1. Li$_4$ZrS$_3$O [Cmc2$_1$]: SevenNet-l3i5 (machine-learned potential) (remark: without LO-TO splitting) ω$_{max}$(Γ) 651 cm⁻¹